trigonal TaMo<sub>3</sub>Se<sub>6</sub>Te<sub>2</sub> in No. 156, scandium substitutional on molybdenum (site 2 of 3), 1 in 9 / r²SCAN+rVV10 / ΔE<sub>sub</sub>: -0.98 eV
5H-CaAlSi in No. 187, germanium substitutional on silicon (site 3 of 3), 1 in 20 / PBEsol / ΔE<sub>sub</sub>: -0.23 eV
monoclinic In<sub>4</sub>Al<sub>4</sub>P<sub>5</sub>Sb<sub>3</sub> in No. 6, silicon substitutional on phosphorus (site 4 of 5), 1 in 10 / HSE06 (remark: doubtful: it includes the strain energy of another functional's geometry) / ΔE<sub>sub</sub>: 1.76 eV
rhombohedral Ba<sub>6</sub>Ni<sub>5</sub>O<sub>15</sub> in No. 155, platinum substitutional on nickel (site 2 of 3), 1 in 5 / PBEsol / ΔE<sub>sub</sub>: 0.44 eV
SrHf2N3 in C2/m, P substituting for N (4-fold site), 1 in 15 / r²SCAN+SOC (remark: doubtful: it includes the strain energy of another functional's geometry) / ΔE<sub>sub</sub>: 2.72 eV
trigonal Hf<sub>2</sub>Sn<sub>2</sub>S<sub>3</sub>Se<sub>5</sub> in No. 156, bromine substitutional on selenium (site 3 of 5), 1 in 15 / HSE06+D3(BJ) (remark: doubtful: it includes the strain energy of another functional's geometry) / ΔE<sub>sub</sub>: 0.07 eV
Pt6AuGa in P4/mmm, Hg substituting for Au, 1 in 4 / PBEsol / ΔE<sub>sub</sub>: -0.16 eV
monoclinic CoVO<sub>4</sub> in No. 12, titanium substitutional on vanadium, 1 in 6 / r²SCAN / ΔE<sub>sub</sub>: -0.46 eV
TiNb3C2P2 in P3m1, Bi substituting for P (next to 3 Nb and 3 Ti), 1 in 8 / r²SCAN / ΔE<sub>sub</sub>: 3.50 eV
orthorhombic AgC<sub>2</sub>N<sub>3</sub> in No. 62, magnesium substitutional on silver, 1 in 8 / LDA (remark: doubtful: it includes the strain energy of another functional's geometry) / ΔE<sub>sub</sub>: -1.89 eV
W3Mo2S7Se3 in Cm, P substituting for S (site 5 of 7), 1 in 14 / r²SCAN+D3(BJ)-ATM / ΔE<sub>sub</sub>: 1.91 eV
orthorhombic La<sub>2</sub>PtAuZn<sub>4</sub> in No. 38, copper substitutional on platinum, 1 in 4 / SevenNet-0 (machine-learned potential) / ΔE<sub>sub</sub>: 1.77 eV